Calculated properties

HSE06 predicts that the point defect F_S in Ag2 Hg1 S4 Si1 in Pmn2_1, no. 31 (Wyckoff site 2a, x = 0, y = 0.39, z = 0.87) has a transition level ε(+/-) measured from the VBM of 1.25 eV and a transition level ε(+/-) measured down from the CBM of 0.41 eV. HSE06 gives the point defect Te_i in chalcopyrite copper gallium ditelluride a transition level ε(+/0) measured from the VBM of 0.09 eV, a transition level ε(+/0) measured down from the CBM of 1.30 eV, a transition level ε(0/-) measured from the VBM of 1.20 eV and a transition level ε(0/-) measured down from the CBM of 0.20 eV.